Relaxed structures from a DFT study of interstitial B at the Si core of the Frank partial of vacancy type in SiC (P63mc)

They can include metastable forms and reference structures, such as a clean host or a free molecule. Learned potentials proposed many of the starting structures, and made any amorphous part.

The defect in the perfect supercell (BC384Si384, charge -1), relaxed in r2SCAN:
769
Lattice="15.992 -20.1532 0 15.992 20.1532 0 0 0 12.3107" pbc="T T T"
C 17.768 -15.726 0.005
Si 15.991 -15.102 0.004
C 10.66 -13.222 0
C 15.992 -13.217 0.001
C 21.322 -13.225 0.002
Si 14.214 -12.588 0
Si 19.547 -12.591 0.001
C 10.66 -8.187 -0.001
C 15.992 -8.185 0
C 21.323 -8.187 -0.001
Si 7.106 -7.559 0
Si 12.437 -7.556 0
Si 17.769 -7.555 0
Si 23.101 -7.558 0
C 7.104 -5.663 0.002
C 12.436 -5.662 0.002
C 17.768 -5.661 0.001
C 23.099 -5.663 0.001
Si 5.326 -5.041 0.003
Si 10.659 -5.039 0.002
Si 15.991 -5.038 0.001
Si 21.323 -5.039 0
Si 26.653 -5.046 -0.001
C 5.322 -3.15 0.002
C 10.659 -3.15 0.001
C 15.992 -3.15 -0.001
Si 3.537 -2.53 0.009
Si 8.881 -2.52 0.001
Si 14.215 -2.519 0
C 3.528 -0.626 0.008
C 8.882 -0.626 0
Si 5.323 0 0.005
Si 10.66 -0.002 -0.001
C 5.328 1.887 0.002
C 10.66 1.886 0.001
Si 7.107 2.517 0.002
Si 12.437 2.516 0
C 7.104 4.412 0.004
C 12.436 4.41 0.002
C 17.767 4.41 0.001
C 23.098 4.412 0.001
C 28.425 4.424 0.003
Si 5.329 5.04 0.004
Si 10.659 5.034 0.002
Si 15.99 5.032 0.001
Si 21.32 5.035 0.001
Si 26.646 5.045 0.002
C 10.66 6.922 0.001
C 15.991 6.92 0
C 21.322 6.923 -0.001
Si 8.884 7.555 0.001
Si 14.215 7.551 0
Si 19.545 7.553 -0.001
Si 24.874 7.56 -0.001
C 21.322 11.961 -0.001
Si 17.773 12.581 0
C 17.775 14.471 0.001
C 30.257 -0.628 0.07
Si 14.261 17.597 0.071
Si 15.101 -17.609 1.542
C 15.1 -15.727 1.545
Si 13.321 -15.104 1.543
Si 18.659 -15.104 1.545
C 13.325 -13.219 1.539
C 18.658 -13.22 1.541
Si 11.547 -12.589 1.538
Si 16.882 -12.587 1.54
C 11.55 -10.697 1.537
C 16.882 -10.695 1.537
C 22.212 -10.701 1.537
Si 7.995 -10.076 1.537
Si 13.326 -10.072 1.537
Si 18.659 -10.073 1.538
C 7.995 -8.188 1.538
C 13.326 -8.185 1.539
C 18.658 -8.186 1.538
C 23.988 -8.19 1.538
Si 9.771 -7.556 1.539
Si 15.103 -7.554 1.539
Si 20.435 -7.556 1.538
Si 25.765 -7.562 1.538
C 9.77 -5.662 1.54
C 15.102 -5.661 1.54
C 20.434 -5.662 1.54
C 25.764 -5.667 1.54
Si 7.992 -5.04 1.541
Si 13.325 -5.038 1.54
Si 18.657 -5.038 1.54
Si 23.989 -5.04 1.539
C 2.639 -3.154 1.539
C 7.992 -3.151 1.54
C 13.325 -3.15 1.539
C 23.989 -3.15 1.537
C 29.276 -3.198 1.538
C 18.658 -3.15 1.538
Si 6.213 -2.522 1.539
Si 11.548 -2.519 1.539
Si 16.881 -2.519 1.538
Si 22.212 -2.519 1.537
Si 27.53 -2.543 1.537
B 31.104 -1.064 1.532
C 0.803 -0.629 1.533
C 6.214 -0.627 1.537
C 11.549 -0.626 1.537
C 16.882 -0.625 1.536
C 22.213 -0.625 1.534
C 27.517 -0.635 1.532
Si 2.661 0.025 1.543
Si 7.993 -0.001 1.538
Si 13.326 -0.002 1.537
Si 18.659 -0.001 1.536
Si 23.987 0.001 1.533
Si 29.204 0.091 1.524
C 2.66 1.9 1.538
C 7.994 1.887 1.54
C 13.326 1.886 1.538
C 18.657 1.886 1.536
C 23.988 1.888 1.535
C 29.313 1.925 1.536
Si 4.446 2.523 1.54
Si 9.772 2.516 1.54
Si 15.103 2.515 1.538
Si 20.433 2.517 1.536
Si 25.758 2.524 1.535
C 4.439 4.417 1.545
C 9.77 4.411 1.542
C 15.101 4.409 1.54
C 20.433 4.411 1.54
C 25.762 4.418 1.542
Si 7.994 5.036 1.542
Si 13.325 5.033 1.54
Si 18.656 5.034 1.539
Si 23.984 5.038 1.54
C 7.995 6.924 1.54
C 13.326 6.921 1.539
C 18.657 6.921 1.538
C 23.987 6.927 1.538
Si 6.22 7.559 1.54
Si 11.549 7.553 1.539
Si 16.88 7.551 1.538
Si 22.209 7.556 1.538
C 11.55 9.446 1.537
C 16.881 9.444 1.537
C 22.212 9.45 1.536
Si 7.997 10.075 1.538
Si 13.327 10.068 1.537
Si 18.658 10.067 1.537
C 13.326 11.955 1.538
C 18.659 11.953 1.538
Si 15.103 12.583 1.538
Si 20.433 12.591 1.538
C 15.103 14.477 1.54
C 20.43 14.486 1.541
Si 13.314 15.083 1.54
Si 18.652 15.11 1.54
Si 16.795 17.596 1.536
C 30.261 -0.627 2.988
Si 14.257 17.598 3.007
C 15.997 -18.227 3.083
Si 17.785 -17.616 3.084
C 17.768 -15.728 3.085
Si 15.991 -15.103 3.085
C 10.659 -13.221 3.078
C 15.992 -13.218 3.079
C 21.323 -13.225 3.079
Si 14.214 -12.589 3.079
Si 19.547 -12.59 3.08
C 8.884 -10.7 3.075
C 14.216 -10.696 3.076
C 19.547 -10.697 3.076
Si 10.661 -10.074 3.076
Si 15.993 -10.072 3.076
Si 21.325 -10.075 3.076
C 10.66 -8.187 3.077
C 15.992 -8.185 3.077
C 21.323 -8.187 3.077
Si 7.106 -7.559 3.078
Si 12.437 -7.555 3.078
Si 17.769 -7.556 3.078
Si 23.101 -7.558 3.078
C 7.104 -5.664 3.079
C 12.436 -5.662 3.079
C 17.768 -5.661 3.079
C 23.099 -5.663 3.079
Si 5.326 -5.042 3.078
Si 10.658 -5.039 3.079
Si 15.991 -5.038 3.079
Si 21.323 -5.039 3.079
Si 26.653 -5.047 3.08
C 5.323 -3.151 3.077
C 10.659 -3.15 3.078
C 21.324 -3.15 3.077
C 26.648 -3.155 3.079
C 15.992 -3.15 3.077
Si 3.538 -2.53 3.069
Si 8.882 -2.52 3.078
Si 14.214 -2.519 3.077
Si 19.547 -2.519 3.076
Si 24.875 -2.522 3.078
C 3.534 -0.627 3.068
C 8.882 -0.626 3.076
C 14.216 -0.626 3.076
C 19.548 -0.625 3.074
C 24.877 -0.625 3.073
Si 5.325 0 3.072
Si 10.66 -0.002 3.076
Si 15.993 -0.002 3.075
Si 21.325 -0.001 3.074
Si 26.644 0.004 3.078
C 5.328 1.888 3.079
C 10.66 1.886 3.078
C 15.992 1.886 3.076
C 21.323 1.887 3.075
C 26.653 1.892 3.074
Si 7.107 2.518 3.08
Si 12.437 2.516 3.078
Si 17.769 2.515 3.076
Si 23.099 2.517 3.075
Si 28.422 2.541 3.087
C 7.104 4.412 3.082
C 12.435 4.41 3.08
C 17.767 4.41 3.079
C 23.098 4.412 3.079
C 28.425 4.426 3.085
Si 5.33 5.04 3.083
Si 10.659 5.034 3.08
Si 15.99 5.033 3.079
Si 21.321 5.035 3.078
Si 26.646 5.045 3.081
C 10.66 6.922 3.079
C 15.991 6.92 3.078
C 21.323 6.923 3.077
Si 8.884 7.555 3.079
Si 14.215 7.551 3.078
Si 19.545 7.553 3.077
Si 24.874 7.56 3.077
C 8.884 9.449 3.076
C 14.216 9.444 3.076
C 19.547 9.446 3.076
Si 10.661 10.07 3.076
Si 15.993 10.067 3.076
Si 21.323 10.073 3.076
C 10.66 11.958 3.077
C 15.993 11.954 3.078
C 21.322 11.961 3.077
Si 12.438 12.583 3.08
Si 17.772 12.582 3.077
C 12.434 14.473 3.084
C 17.774 14.472 3.08
Si 15.997 15.081 3.09
C 16.014 16.953 3.116
Si 0.071 0.091 3.168
Si 15.1 -17.608 4.63
C 15.1 -15.725 4.625
Si 13.322 -15.104 4.624
Si 18.659 -15.107 4.625
C 13.326 -13.219 4.618
C 18.658 -13.221 4.619
Si 11.548 -12.59 4.617
Si 16.882 -12.588 4.618
C 11.55 -10.697 4.614
C 16.882 -10.696 4.615
C 22.212 -10.701 4.615
Si 7.995 -10.077 4.615
Si 13.327 -10.072 4.615
Si 18.659 -10.073 4.615
C 7.995 -8.189 4.616
C 13.326 -8.186 4.616
C 18.658 -8.186 4.616
C 23.988 -8.19 4.616
Si 9.771 -7.557 4.616
Si 15.103 -7.555 4.616
Si 20.435 -7.556 4.617
Si 25.765 -7.561 4.617
C 9.77 -5.662 4.618
C 15.102 -5.661 4.618
C 20.434 -5.662 4.618
C 25.764 -5.666 4.619
Si 7.993 -5.04 4.618
Si 13.325 -5.038 4.618
Si 18.657 -5.038 4.618
Si 23.988 -5.04 4.618
C 2.671 -3.155 4.621
C 7.992 -3.151 4.616
C 13.325 -3.15 4.616
C 23.988 -3.151 4.617
C 29.333 -3.153 4.596
C 18.658 -3.15 4.616
Si 6.214 -2.521 4.615
Si 11.548 -2.519 4.616
Si 16.881 -2.519 4.616
Si 22.212 -2.52 4.616
Si 27.559 -2.53 4.606
C 0.906 -0.635 4.635
C 6.213 -0.625 4.611
C 11.549 -0.626 4.614
C 16.882 -0.625 4.614
C 22.214 -0.626 4.613
C 27.567 -0.627 4.592
Si 2.68 0.005 4.621
Si 7.993 -0.001 4.614
Si 13.326 -0.002 4.615
Si 18.659 -0.001 4.614
Si 23.988 0.001 4.613
Si 29.324 0.025 4.61
C 2.669 1.893 4.62
C 7.995 1.887 4.617
C 13.326 1.886 4.616
C 18.657 1.886 4.614
C 23.988 1.888 4.613
C 29.325 1.899 4.609
Si 4.447 2.523 4.622
Si 9.772 2.516 4.617
Si 15.103 2.515 4.616
Si 20.433 2.517 4.615
Si 25.761 2.523 4.616
C 4.441 4.417 4.622
C 9.77 4.411 4.619
C 15.101 4.409 4.618
C 20.433 4.411 4.617
C 25.762 4.416 4.62
Si 7.995 5.036 4.62
Si 13.325 5.033 4.618
Si 18.656 5.033 4.617
Si 23.985 5.038 4.618
C 7.995 6.925 4.618
C 13.326 6.921 4.617
C 18.657 6.921 4.616
C 23.987 6.926 4.616
Si 6.22 7.559 4.618
Si 11.549 7.553 4.617
Si 16.88 7.551 4.616
Si 22.21 7.556 4.616
C 11.55 9.446 4.615
C 16.882 9.444 4.615
C 22.212 9.45 4.614
Si 7.997 10.075 4.615
Si 13.327 10.068 4.616
Si 18.658 10.069 4.615
C 13.326 11.953 4.618
C 18.659 11.956 4.617
Si 15.102 12.582 4.619
Si 20.434 12.591 4.617
C 15.101 14.471 4.624
C 20.434 14.486 4.619
Si 13.329 15.11 4.615
Si 18.658 15.105 4.618
Si 16.887 17.608 4.626
C 24.891 -0.624 6.145
C 30.22 -0.626 6.131
Si 26.67 0.001 6.147
C 26.657 1.888 6.149
Si 14.219 17.623 6.14
C 15.996 -18.26 6.155
Si 17.775 -17.628 6.16
C 17.767 -15.734 6.162
Si 15.992 -15.105 6.164
C 10.661 -13.225 6.155
C 15.993 -13.219 6.157
C 21.323 -13.225 6.157
Si 14.215 -12.589 6.157
Si 19.547 -12.591 6.158
C 8.885 -10.701 6.153
C 14.216 -10.696 6.154
C 19.547 -10.698 6.154
Si 10.661 -10.075 6.154
Si 15.993 -10.072 6.154
Si 21.325 -10.075 6.154
C 10.661 -8.187 6.155
C 15.992 -8.185 6.155
C 21.323 -8.187 6.155
Si 7.107 -7.559 6.155
Si 12.437 -7.556 6.155
Si 17.769 -7.555 6.155
Si 23.101 -7.558 6.155
C 7.106 -5.665 6.157
C 12.436 -5.662 6.157
C 17.768 -5.661 6.157
C 23.099 -5.663 6.157
Si 5.33 -5.042 6.157
Si 10.659 -5.039 6.156
Si 15.991 -5.038 6.156
Si 21.323 -5.039 6.156
Si 26.656 -5.041 6.155
C 5.332 -3.153 6.157
C 10.66 -3.151 6.155
C 21.324 -3.15 6.155
C 15.991 -3.15 6.155
C 26.661 -3.15 6.15
Si 3.558 -2.523 6.156
Si 8.883 -2.52 6.155
Si 14.214 -2.519 6.155
Si 19.547 -2.519 6.155
Si 24.884 -2.52 6.151
C 3.56 -0.625 6.155
C 8.883 -0.626 6.153
C 14.215 -0.626 6.153
C 19.549 -0.625 6.152
Si 0.007 0.004 6.163
Si 5.336 0 6.156
Si 10.66 -0.002 6.154
Si 15.992 -0.002 6.153
Si 21.326 -0.001 6.152
C 5.333 1.888 6.157
C 10.661 1.886 6.155
C 15.991 1.886 6.154
C 21.323 1.887 6.152
Si 7.109 2.518 6.157
Si 12.437 2.516 6.155
Si 17.768 2.516 6.154
Si 23.101 2.517 6.153
Si 28.43 2.519 6.157
C 7.105 4.413 6.16
C 12.436 4.41 6.157
C 17.767 4.41 6.156
C 23.098 4.412 6.157
C 28.428 4.415 6.161
Si 5.33 5.04 6.16
Si 10.659 5.034 6.158
Si 15.99 5.032 6.156
Si 21.321 5.035 6.156
Si 26.65 5.04 6.159
C 10.66 6.923 6.156
C 15.991 6.92 6.155
C 21.323 6.924 6.155
Si 8.885 7.556 6.156
Si 14.215 7.552 6.155
Si 19.546 7.553 6.155
Si 24.875 7.558 6.155
C 14.216 9.445 6.154
C 19.547 9.447 6.154
C 8.886 9.45 6.154
Si 10.663 10.073 6.154
Si 15.994 10.068 6.154
Si 21.323 10.073 6.154
C 10.662 11.961 6.155
C 15.993 11.955 6.156
C 21.323 11.962 6.155
Si 12.44 12.59 6.155
Si 17.769 12.588 6.155
C 12.44 14.487 6.157
C 17.768 14.484 6.157
Si 15.991 15.103 6.157
C 15.994 16.996 6.16
Si 15.104 -17.625 7.696
C 15.101 -15.733 7.7
Si 13.324 -15.11 7.699
Si 18.658 -15.111 7.699
C 13.326 -13.223 7.695
C 18.658 -13.223 7.696
Si 11.549 -12.592 7.694
Si 16.882 -12.588 7.695
C 11.55 -10.698 7.692
C 16.882 -10.696 7.692
C 22.213 -10.7 7.693
Si 7.996 -10.077 7.692
Si 13.326 -10.073 7.692
Si 18.659 -10.073 7.693
C 7.996 -8.189 7.693
C 13.326 -8.186 7.694
C 18.658 -8.186 7.694
C 23.989 -8.189 7.694
Si 9.772 -7.557 7.694
Si 15.103 -7.555 7.694
Si 20.435 -7.556 7.694
Si 25.766 -7.559 7.693
C 9.771 -5.663 7.696
C 15.102 -5.661 7.696
C 20.433 -5.662 7.695
C 25.767 -5.664 7.695
Si 7.995 -5.04 7.696
Si 13.325 -5.038 7.696
Si 18.657 -5.038 7.695
Si 23.99 -5.039 7.695
C 2.667 -3.152 7.694
C 7.996 -3.152 7.695
C 13.325 -3.15 7.694
C 18.657 -3.15 7.693
C 23.994 -3.149 7.692
C 29.326 -3.148 7.693
Si 6.221 -2.521 7.695
Si 11.548 -2.519 7.694
Si 16.881 -2.519 7.693
Si 22.215 -2.519 7.692
Si 27.549 -2.524 7.692
C 0.893 -0.627 7.69
C 6.222 -0.626 7.693
C 11.548 -0.625 7.693
C 16.881 -0.625 7.691
C 22.22 -0.625 7.689
C 27.552 -0.627 7.688
Si 2.671 0.002 7.693
Si 7.998 -0.001 7.693
Si 13.326 -0.002 7.693
Si 18.659 -0.001 7.691
Si 23.998 0 7.689
Si 29.32 0.002 7.688
C 2.668 1.89 7.695
C 7.997 1.887 7.696
C 13.326 1.886 7.694
C 18.657 1.886 7.692
C 23.991 1.887 7.69
C 29.324 1.888 7.691
Si 4.445 2.52 7.695
Si 9.773 2.517 7.695
Si 15.103 2.515 7.693
Si 20.433 2.517 7.692
Si 25.764 2.519 7.691
C 4.44 4.415 7.699
C 9.771 4.411 7.697
C 15.101 4.41 7.695
C 20.433 4.411 7.695
C 25.764 4.413 7.697
Si 7.995 5.037 7.697
Si 13.325 5.033 7.696
Si 18.656 5.033 7.695
Si 23.986 5.037 7.695
C 7.996 6.925 7.695
C 13.326 6.921 7.694
C 18.657 6.921 7.693
C 23.988 6.925 7.694
Si 6.22 7.559 7.695
Si 11.55 7.554 7.695
Si 16.88 7.551 7.694
Si 22.21 7.555 7.693
C 11.55 9.448 7.692
C 16.882 9.444 7.692
C 22.212 9.45 7.692
Si 7.998 10.076 7.693
Si 13.328 10.071 7.692
Si 18.658 10.071 7.692
C 13.327 11.959 7.693
C 18.658 11.959 7.693
Si 15.104 12.588 7.694
Si 20.434 12.592 7.694
C 15.103 14.482 7.696
C 20.433 14.487 7.696
Si 13.328 15.111 7.696
Si 18.657 15.109 7.695
Si 16.881 17.627 7.693
C 15.995 -18.261 9.232
Si 17.773 -17.631 9.231
C 17.767 -15.736 9.239
Si 15.992 -15.105 9.235
C 10.661 -13.224 9.232
C 15.993 -13.219 9.234
C 21.323 -13.225 9.235
Si 14.215 -12.59 9.233
Si 19.547 -12.591 9.234
C 8.885 -10.701 9.231
C 14.216 -10.697 9.231
C 19.548 -10.698 9.231
Si 10.661 -10.075 9.231
Si 15.993 -10.072 9.232
Si 21.325 -10.075 9.232
C 10.66 -8.187 9.233
C 15.992 -8.185 9.233
C 21.323 -8.187 9.232
Si 7.107 -7.56 9.233
Si 12.437 -7.556 9.233
Si 17.769 -7.555 9.233
Si 23.101 -7.558 9.232
C 7.106 -5.665 9.235
C 12.436 -5.662 9.235
C 17.768 -5.661 9.234
C 23.1 -5.663 9.233
Si 5.33 -5.043 9.234
Si 10.659 -5.039 9.235
Si 15.991 -5.038 9.234
Si 21.323 -5.039 9.233
Si 26.656 -5.042 9.234
C 5.333 -3.153 9.232
C 10.659 -3.15 9.234
C 21.324 -3.15 9.23
C 26.661 -3.151 9.235
C 15.991 -3.15 9.232
Si 3.558 -2.524 9.232
Si 8.882 -2.52 9.234
Si 14.214 -2.519 9.233
Si 19.547 -2.519 9.231
Si 24.884 -2.52 9.232
C 3.56 -0.627 9.229
C 8.882 -0.626 9.234
C 14.215 -0.626 9.231
C 19.549 -0.625 9.228
C 24.889 -0.624 9.23
C 30.218 -0.625 9.246
Si 0.007 0.005 9.217
Si 5.335 0 9.23
Si 10.66 -0.002 9.233
Si 15.992 -0.002 9.231
Si 21.327 -0.001 9.227
Si 26.667 0 9.228
C 5.332 1.888 9.234
C 10.661 1.886 9.234
C 15.992 1.886 9.232
C 21.323 1.887 9.229
C 26.657 1.889 9.23
Si 7.109 2.518 9.235
Si 12.437 2.516 9.233
Si 17.768 2.516 9.231
Si 23.1 2.516 9.229
Si 28.432 2.522 9.228
C 7.105 4.413 9.237
C 12.436 4.41 9.235
C 17.767 4.41 9.234
C 23.098 4.412 9.234
C 28.428 4.416 9.238
Si 5.33 5.039 9.236
Si 10.659 5.034 9.235
Si 15.99 5.033 9.234
Si 21.321 5.035 9.233
Si 26.65 5.041 9.235
C 10.66 6.923 9.234
C 15.991 6.921 9.233
C 21.323 6.923 9.232
Si 8.885 7.556 9.234
Si 14.215 7.552 9.232
Si 19.546 7.553 9.232
Si 24.875 7.559 9.232
C 14.216 9.445 9.23
C 19.548 9.447 9.23
C 8.885 9.45 9.232
Si 10.663 10.073 9.231
Si 15.994 10.068 9.23
Si 21.323 10.073 9.231
C 10.662 11.961 9.232
C 15.993 11.955 9.231
C 21.323 11.961 9.232
Si 12.44 12.591 9.233
Si 17.769 12.587 9.232
C 12.44 14.487 9.235
C 17.768 14.484 9.235
Si 15.99 15.104 9.234
C 15.994 16.997 9.227
Si 14.218 17.623 9.245
C 0.903 -0.636 10.748
Si 15.098 -17.608 10.755
C 15.1 -15.725 10.776
Si 13.322 -15.104 10.773
Si 18.659 -15.107 10.774
C 13.325 -13.22 10.772
C 18.658 -13.221 10.773
Si 11.548 -12.59 10.771
Si 16.882 -12.587 10.772
C 11.55 -10.698 10.769
C 16.882 -10.696 10.77
C 22.212 -10.701 10.77
Si 7.995 -10.077 10.77
Si 13.327 -10.072 10.77
Si 18.659 -10.073 10.77
C 7.995 -8.189 10.771
C 13.326 -8.186 10.771
C 18.658 -8.186 10.771
C 23.988 -8.19 10.771
Si 9.771 -7.557 10.772
Si 15.103 -7.555 10.772
Si 20.435 -7.556 10.771
Si 25.765 -7.561 10.771
C 9.77 -5.662 10.774
C 15.102 -5.661 10.773
C 20.434 -5.662 10.773
C 25.764 -5.666 10.771
Si 7.993 -5.04 10.774
Si 13.325 -5.038 10.773
Si 18.657 -5.038 10.773
Si 23.988 -5.04 10.771
C 2.672 -3.155 10.768
C 7.992 -3.151 10.773
C 13.325 -3.15 10.772
C 23.988 -3.151 10.768
C 29.334 -3.152 10.791
C 18.658 -3.15 10.771
Si 6.214 -2.521 10.774
Si 11.548 -2.519 10.772
Si 16.881 -2.519 10.771
Si 22.212 -2.519 10.768
Si 27.559 -2.529 10.777
C 6.211 -0.626 10.774
C 11.549 -0.625 10.771
C 16.882 -0.625 10.769
C 22.213 -0.626 10.766
C 27.562 -0.627 10.779
Si 2.679 0.004 10.761
Si 7.992 -0.001 10.774
Si 13.327 -0.002 10.771
Si 18.659 -0.001 10.768
Si 23.988 0.001 10.764
Si 29.318 0.026 10.77
C 2.667 1.891 10.772
C 7.994 1.886 10.774
C 13.326 1.886 10.772
C 18.657 1.886 10.769
C 23.988 1.888 10.767
C 29.325 1.9 10.773
Si 4.446 2.522 10.773
Si 9.772 2.516 10.773
Si 15.103 2.515 10.771
Si 20.434 2.517 10.769
Si 25.76 2.523 10.767
C 4.44 4.416 10.776
C 9.77 4.411 10.775
C 15.101 4.409 10.773
C 20.433 4.411 10.772
C 25.762 4.416 10.774
Si 7.994 5.036 10.775
Si 13.325 5.033 10.773
Si 18.656 5.033 10.772
Si 23.985 5.038 10.773
C 7.995 6.925 10.773
C 13.326 6.921 10.772
C 18.657 6.921 10.771
C 23.987 6.926 10.771
Si 6.22 7.559 10.773
Si 11.549 7.553 10.772
Si 16.88 7.551 10.771
Si 22.21 7.556 10.771
C 11.55 9.446 10.77
C 16.882 9.444 10.769
C 22.212 9.45 10.769
Si 7.997 10.075 10.771
Si 13.327 10.068 10.77
Si 18.658 10.069 10.769
C 13.326 11.953 10.77
C 18.659 11.956 10.77
Si 15.102 12.581 10.768
Si 20.434 12.591 10.771
C 15.1 14.47 10.767
C 20.434 14.486 10.773
Si 13.329 15.111 10.775
Si 18.658 15.105 10.774
Si 16.888 17.607 10.76
Si 16.051 -20.065 12.211
C 15.996 -18.227 12.305
Si 17.787 -17.61 12.308
C 8.885 -10.7 12.308
C 14.216 -10.696 12.309
C 19.547 -10.698 12.309
Si 10.661 -10.074 12.309
Si 15.993 -10.072 12.309
Si 21.324 -10.075 12.309
C 21.324 -3.15 12.309
C 26.648 -3.154 12.305
Si 19.547 -2.519 12.309
Si 24.875 -2.521 12.305
C 14.216 -0.626 12.309
C 19.548 -0.625 12.307
C 24.876 -0.624 12.302
Si 15.993 -0.002 12.308
Si 21.325 -0.001 12.306
Si 26.645 0.005 12.298
C 15.992 1.886 12.309
C 21.323 1.887 12.307
C 26.651 1.893 12.306
Si 17.769 2.516 12.309
Si 23.099 2.517 12.307
Si 28.419 2.536 12.298
C 8.884 9.449 12.309
C 14.216 9.444 12.308
C 19.547 9.446 12.308
Si 10.662 10.071 12.309
Si 15.993 10.067 12.308
Si 21.323 10.073 12.309
C 10.66 11.958 12.309
C 15.993 11.954 12.309
Si 12.437 12.583 12.307
C 12.434 14.474 12.307
Si 15.998 15.078 12.3
C 16.016 16.947 12.269
